Computed values

Formula	System	Functional	Result
w-CoO(0001) with a bridging OH density of 5.7 × 10¹⁴ cm⁻² (Co native oxide model)	HfCl4 adsorbed on a full inhibitor layer of aniline (bound by aniline + OH* → C6H6N* + H2O; 3.6 per nm²), less one molecule per cell,, 1.40 nm² supercell	r2SCAN+rVV10	closest approach of the molecule's Cl to any surface Co atom 2.32 Å; closest approach of the molecule's Hf to any surface O atom 2.04 Å; precursor Hf height relative to the top of the undisturbed layer (highest heavy atom) -2.3 Å; net Bader charge of the adsorbed molecule -0.17 e
bare Co(0001) slab	MoCl5 adsorbed on a full inhibitor layer of 3-hexyne (bound by hexyne → C6H9* + ½ H2; 3.4 per nm²), less one molecule per cell,, 1.47 nm² supercell	r2SCAN+rVV10	closest approach of the molecule's Cl to any surface Co atom 2.30 Å; closest approach of the molecule's Mo to any surface Co atom 2.61 Å; precursor Mo height relative to the top of the undisturbed layer (highest heavy atom) -1.9 Å; net Bader charge of the adsorbed molecule -1.56 e